RbUO2(AsO4) (C2/c)
functional: DFT-r2SCAN
electrons per atom (filled shells, Rb 4p): 6.0
band centre from the valence band top (filled shells, Rb 4p): -8.42 eV
electrons per atom (filled shells, U 6d): 1.7
band centre from the valence band top (filled shells, U 6d): -3.24 eV
electrons per atom (filled shells, U 5f): 2.6
band centre from the valence band top (filled shells, U 5f): -1.69 eV

Ba3PtIn (C2/m)
functional: DFT-r2SCAN
electrons per atom (filled shells, In 5p): 2.8
band centre from the Fermi level (filled shells, In 5p): -0.80 eV

InSn2Sb3 (I4/mmm)
functional: r2SCAN+rVV10
shear modulus: 28.5 GPa
Young's modulus: 74.0 GPa
Poisson ratio: 0.30
density: 7.04 g/cm³
hydrostatic bulk modulus: 60.3 GPa
universal anisotropy index: 1.9

CaLuCuSeS2 (Cmcm)
functional: DFT-r2SCAN
quadrupole coupling size (Lu): 699 MHz
highest NQR line (Lu): 148 MHz
field gradient Vzz (Cu): 2.47 ×10²¹ V/m²
field gradient's asymmetry (Cu): 0.45
quadrupole coupling size (Cu): 13.2 MHz
highest NQR line (Cu): 6.80 MHz

TiCo<sub>2</sub>Sn<sub>2</sub> (Pmmn, no. 59)
functional: DFT-r2SCAN
mean Bader basin volume (Ti): 10.6 Å³
mean Bader basin volume (Co): 15.0 Å³
mean Bader basin volume (Sn): 20.7 Å³

VW<sub>5</sub>Mo<sub>4</sub> (P4/mmm, no. 123)
functional: DFT-r2SCAN
mean Bader basin volume (V): 10.3 Å³
mean Bader basin volume (W): 17.0 Å³
mean Bader basin volume (Mo): 15.0 Å³

Y<sub>6</sub>Au<sub>2</sub>Se<sub>3</sub>S (C2/m, no. 12)
functional: DFT-r2SCAN
absorption of a small sphere in water (400 to 700 nm): 28 μm²/μm³
absorption of a small sphere in water (700 to 1350 nm): 9.1 μm²/μm³

C<sub>24</sub>H<sub>42</sub>Br<sub>2</sub>N<sub>2</sub>S<sub>2</sub>Si<sub>2</sub> (P-1, no. 2)
functional: r2SCAN+rVV10
field gradient Vzz (S): 16.5 ×10²¹ V/m²
field gradient's asymmetry (S): 0.34
quadrupole coupling size (S): 27.6 MHz
highest NQR line (S): 14.1 MHz
field gradient Vzz (Br): 76.5 ×10²¹ V/m²
field gradient's asymmetry (Br): 0.11

Ca<sub>3</sub>AlGe<sub>2</sub> (Pnma, no. 62)
functional: DFT-r2SCAN
nearest neighbours (Al–Ge): 2.53 Å
nearest neighbours (Ca–Al): 3.02 Å
nearest neighbours (Ca–Ge): 3.03 Å

Sc2Tl (P63/mmc)
functional: DFT-r2SCAN
states at the Fermi level: 0.42 per eV per atom

Rh<sub>3</sub>AuZn<sub>4</sub> (Pmmm, no. 47)
functional: DFT-r2SCAN
states at Fermi level with spin-orbit coupling: 0.29 per eV per atom

Ti<sub>4</sub>Ta<sub>2</sub>Al<sub>3</sub>C<sub>3</sub> (C2/c, no. 15)
functional: DFT-r2SCAN
plasma frequency: 3.26 eV
rms Fermi velocity: 4.09 ×10⁵ m/s
resistivity times mean free path: 20.2 ×10⁻¹⁶ Ω m²
lowest plasma frequency: 3.20 eV
highest plasma frequency: 3.32 eV
resistivity times mean free path along best axis: 18.0 ×10⁻¹⁶ Ω m²

Rb<sub>3</sub>TlTh<sub>2</sub>Se<sub>6</sub> (C2/m, no. 12)
functional: r2SCAN+rVV10
electrons per atom (filled shells, Rb 4p): 6.0
band centre from the valence band top (filled shells, Rb 4p): -11.02 eV
electrons per atom (filled shells, Tl 6s): 1.9
band centre from the valence band top (filled shells, Tl 6s): -4.03 eV
electrons per atom (filled shells, Tl 6p): 1.0
electrons per atom (filled shells, Th 6d): 2.3

GaSi<sub>2</sub>Te<sub>6</sub> (C2/c, no. 15)
functional: r2SCAN+rVV10
volume: 32.5 Å³ per atom

breathing pyrochlore LiGaCr<sub>4</sub>O<sub>8</sub>
functional: r2SCAN+U
energy above hull: 0.0 meV/atom
density: 4.87 g/cm³

Cs4VS4 (P42/nmc)
functional: r2SCAN+rVV10 shifted to the HSE06 gap
refractive index at 589 nm (across c): 2.10
refractive index at 589 nm (along c): 1.98

Ba<sub>3</sub>Ag<sub>4</sub>Sn<sub>8</sub> (C2/m, no. 12)
functional: DFT-r2SCAN
states at the Fermi level: 0.28 per eV per atom

Y<sub>5</sub>Sc<sub>4</sub>Pd<sub>4</sub> (I4/m, no. 87)
functional: DFT-r2SCAN
resistivity times mean free path along worst axis: 81.2 ×10⁻¹⁶ Ω m²

Y<sub>3</sub>Cu<sub>11</sub> (Immm, no. 71)
functional: DFT-r2SCAN
width of hyperbolic range: 0.00 eV
mean interband ε2 from 800 to 2500 nm: 47

Tl<sub>4</sub>Pm<sub>3</sub>HoS<sub>8</sub> (R-3m, no. 166)
functional: r2SCAN+rVV10
distance to the next valence band: 0.64 eV

CaHgP<sub>2</sub>O<sub>7</sub> (P-1, no. 2)
functional: DFT-r2SCAN
electrons per atom (filled shells, Hg 5d): 9.9
band centre from the valence band top (filled shells, Hg 5d): -4.53 eV
electrons per atom (filled shells, P 3p): 1.1
band centre from the valence band top (filled shells, P 3p): -5.36 eV
electrons per atom (filled shells, O 2p): 5.1
band centre from the valence band top (filled shells, O 2p): -3.04 eV

Ba2NiIrGa6 (R-3m)
functional: DFT-r2SCAN
calculated band gap: 0.00 eV

CsB<sub>3</sub>O<sub>5</sub> (P2<sub>1</sub>2<sub>1</sub>2<sub>1</sub>, no. 19)
functional: DFT-r2SCAN
nearest neighbours (B–O): 1.35 Å
nearest neighbours (Cs–O): 3.03 Å

Hf<sub>3</sub>VRh<sub>2</sub> (P4/mmm, no. 123)
functional: r2SCAN + spin-orbit coupling
magnetic anisotropy constant: 1.34 MJ/m³
magnetic anisotropy energy: 0.88 meV per magnetic atom